Calculated properties

| crystal | space group | method | result |
|---|---|---|---|
| NiRh2ZnC | P4/mmm | r²SCAN | Fermi-level density of states 0.13 per eV per atom |
| YScS2 | R3m, no. 160 | r²SCAN | shear modulus 62.9 GPa; Young modulus 156 GPa; lateral contraction ratio ν 0.24; crystal density 4.18 g/cm³; modulus of hydrostatic compression 99.1 GPa; universal elastic anisotropy (A_U) 0.16 |
| C14H14B2N2O12Pt | P-1, no. 2 | r²SCAN+rVV10 | shortest Pt–O distance 2.01 angstrom |
| Ba3PbTe4 | Pmmm, no. 47 | r²SCAN+rVV10 | m*_h,b 0.72 m₀; hole effective mass along the c axis 0.95 m₀; a-axis hole effective mass 0.99 m₀ |